Computed values

When N adsorbed on the clean m-HfO$_{2}$(001) surface (at an adsorbate coverage of 0.95 per square nanometre) is calculated with r2SCAN+rVV10 (remark: the surface is metastable, as it has a lower form; a bond of the surface opens), the Bader charge on the adsorbate (net, positive for electron loss) is -0.54 e, the VL shift upon adsorption is 0.02 eV and the absolute Hirshfeld spin moment of the adsorbate is 0.65 Bohr magnetons.

When H$_{2}$O$_{2}$/α-cristobalite SiO$_{2}$(101) with 4.9 Si–CH$_{3}$ nm⁻² (associative (non-dissociative) adsorption at 0.61 nm⁻²) is calculated with r2SCAN+rVV10, the Bader charge on the adsorbate (net, positive for electron loss) is -0.03 e and the VL shift upon adsorption is 0.38 eV.

We ran r2SCAN+rVV10 on WF6 adsorbed on bare In0.5Ga0.5As(110) (coverage 0.69 per nm², intact) (remark: the alloy is an ordered stand-in) and found that its Bader charge on the adsorbate (net, positive for electron loss) is -0.57 e and its VL shift upon adsorption is 0.44 eV.

When P2 adsorbed on Si-terminated NbSi2(10-12) is calculated with rev-vdW-DF2 (remark: the surface itself rearranges), the Bader charge on the adsorbate (net) is -1.48 e, the adsorption-induced work function change at a coverage of one adsorbate per 1.53 nm² is -0.06 eV and the maximum harmonic vibrational wavenumber of the adsorbate is 342 cm-1.